| Crystal | Symmetry | Case | Theory | Remark | Result |
|---|---|---|---|---|---|
| K2SnSi3O9·H2O | P21/c | - | r2SCAN | - | shear modulus 40 GPa; Young's modulus 94 GPa |
| InZnAgTe₃ | Cm | - | HSE06 | - | computed least direct gap 1.01 eV |
| Th₂N | R3̄m | - | PBEsol | - | shear modulus 37 GPa; Young's modulus 93 GPa |
| Cr2O4F | P4/n | gap: HSE06, wavelength: 193, thickness: 500 | r2SCAN | - | computed Kane energy of the transition across the least direct gap 0.07 eV |
| W₂Si₃As₃S₄(101̄2) | P6̄ | - | r2SCAN+D4 | may be polar | surface energy 0.95 J/m² |
| SrMn(CO3)2 | R-3 | - | r2SCAN+U, with HSE06's ε∞ | - | static dielectric constant 11.3 |
| BiY₂Te | P6₃/mmc | spin-orbit: if heavy | the Boltzmann equation for a metal (r2SCAN, scaled by Ziman's formula, with PBEsol's spin-orbit correction) | - | phonon-limited resistivity at 77 K by Ziman's formula in r2SCAN, with any correction for spin-orbit coupling 7.06 μΩ cm |
| BiBa₂F₂(101) | I4/mmm | - | r2SCAN+rVV10 | - | surface energy 0.49 J/m² |
| perovskite HfCaO₃ | - | - | r2SCAN with independent particles and HSE06's gap, at 589 nm | - | birefringence at 589 nm, if that lies below the direct gap 0.016; refractive index at 589 nm, if that lies below the direct gap 1.99 |
| In₂HgO₄ | Fd3̄m | - | HSE06 | - | computed band gap 1.67 eV |
| CoVGe | Pnma | - | r2SCAN, from the Fermi surface | - | mean plasma frequency 0.66 eV |
| Al₄InAgTe₈ | C2 | - | r2SCAN+rVV10 | - | lattice thermal conductivity in its best direction at 300 K by the Boltzmann equation in r2SCAN 2.42 W/(m K) |